Computed values

AgCuPS4 (space group I-4, tetragonal), -1.5% biaxial strain in the (001) plane | PBEsol (remark: without LO-TO splitting) | highest phonon wavenumber at q = 0 (without LO–TO splitting) 525 cm-1
I5In2Tl3 (space group C2/m, monoclinic) | PBEsol (remark: without LO-TO splitting) | highest phonon wavenumber at q = 0 (without LO–TO splitting) 77 cm-1
LaMoN3 (space group Ama2, orthorhombic), on the lattice of YMoN3 | r2SCAN (remark: without LO-TO splitting) | highest phonon wavenumber at q = 0 (without LO–TO splitting) 967 cm-1
BiSeCl (space group P3m1) | HSE06+D3 (remark: without LO-TO splitting) | highest phonon wavenumber at q = 0 (without LO–TO splitting) 197 cm-1
Al4As4InP (space group R3m, rhombohedral) | GFN1-xTB (tight binding) (remark: without LO-TO splitting) | highest phonon wavenumber at q = 0 (without LO–TO splitting) 426 cm-1
BInN2 (space group P-4m2, tetragonal) | PET-MAD-S 1.6 (machine-learned potential) (remark: without LO-TO splitting) | highest phonon wavenumber at q = 0 (without LO–TO splitting) 904 cm-1
YCuPdIn (space group F-43m) | HSE06 (remark: without LO-TO splitting) | highest phonon wavenumber at q = 0 (without LO–TO splitting) 177 cm-1
N4Sc2ZnZr (space group I-4, tetragonal) | PBEsol0 (remark: without LO-TO splitting) | highest phonon wavenumber at q = 0 (without LO–TO splitting) 715 cm-1